Simulation summary

orthorhombic Sb$_{2}$Se$_{3}$, -1% uniaxial strain along [001] by HSE06+D3 → calculated band gap 1.37 eV [measured: unstrained Sb2Se3 (orthorhombic, Pnma): band gap = 1.2 eV (0 K, approximate)]
ScYO$_{4}$ (Cm), +2% biaxial strain in the (010) plane, other dimensions held by DFT-r2SCAN → static dielectric constant 14.4
TiZr$_{2}$In (P4/mmm) by DFT-r2SCAN → phonon resistivity ρ$_{ph}$ perpendicular to c at T = 300 K 43.75 μΩ·cm, c-axis resistivity due to electron-phonon scattering at 300 K 78.82 μΩ·cm, λ$_{ep}$ 0.943, 300 K electron mean free path 3.066 nm
Zr2N (P42/mnm) by SevenNet-0 (machine-learned potential) (remark: without LO-TO splitting) → maximum zone-center phonon frequency (no LO-TO splitting) 465 1/cm
ZrSrN$_{2}$ (R$\bar{3}$m) by DFT-r2SCAN (remark: without LO-TO splitting) → maximum zone-center phonon frequency (no LO-TO splitting) 598 1/cm
Ir$_{3}$Nb (Pm$\bar{3}$m), +2% uniaxial strain along [110] by DFT-HSE06 → electronic DOS in a window of about ±0.2 eV centered on the Fermi energy 0.243 states/eV per atom, mean Fermi velocity ⟨v$_{F}$⟩ 8.076 10⁵ m/s, ΔE vs. the undeformed cell 10.48 meV atom⁻¹, uniaxial stress (+ tensile, − compressive) 11.12 GPa
t-ZrO$_{2}$, at 5 GPa by DFT-r2SCAN → unit-cell parameter a 3.580 Å, unit-cell parameter c 5.161 Å, density 6.187 g/cm^3, mean nearest-neighbour distance 2.076 Å, minimum distance from O to its nearest neighbors 2.076 Å, longest O–X distance (X = first-shell neighbor) 2.076 Å [measured: ZrO2 (tetragonal, P42/nmc) at ambient pressure: a = 5.11 Å (face-centred fluorite-type cell), density = 6.1 g/cm³]
ZrNi2Sn (Fm-3m), on the lattice of NbNi2Sn by DFT-PBEsol → electronic DOS in a window of about ±0.2 eV centered on the Fermi energy 0.545 states/eV per atom, mean Fermi velocity ⟨v$_{F}$⟩ 3.781 10⁵ m/s, highest spin magnetic moment among all atomic sites 0.000 μB, isotropically averaged Drude plasma energy 4.055 eV, orientationally averaged ρλ figure of merit 13.10 10⁻¹⁶ Ω m²
B$_{4}$PAsSb$_{2}$ (Amm2), +1.5% biaxial strain in the (010) plane by DFT-r2SCAN → ΔE vs. the undeformed cell 6.614 meV atom⁻¹, average in-plane stress (σ$_{xx}$ + σ$_{yy}$)/2 (tensile > 0) 4.585 GPa
Mo$_{7}$Ti (P4/mmm), -3% biaxial strain in the (001) plane by BLYP → electronic DOS in a window of about ±0.2 eV centered on the Fermi energy 0.539 states/eV per atom
SnSr$_{6}$S$_{8}$ (Fm$\bar{3}$m) by DFT-r2SCAN → cell volume per atom 28.5 Å3/atom
Ga$_{2}$ZnSe$_{2}$S$_{2}$ (C2) by DFT-HSE06 → calculated band gap 2.49 eV
TaCsF$_{3}$ (Pm$\bar{3}$m) by DFT-r2SCAN → heat of formation -2.02 eV atom⁻¹
Mo$_{4}$Ta (R$\bar{3}$m) by DFT-HSE06 (remark: without LO-TO splitting) → maximum zone-center phonon frequency (no LO-TO splitting) 257 1/cm
In$_{2}$Ti$_{3}$ (R$\bar{3}$m) by PET-OMat-S (machine-learned potential) → heat of formation -0.10 eV atom⁻¹
Mg$_{2}$SbAs$_{3}$ (C2) by DFT-PBEsol → longitudinal wave speed c$_{L}$ in a polycrystal 3.582 km s⁻¹, polycrystalline transverse sound velocity 1.849 km s⁻¹, Debye temperature (elastic) 210.7 K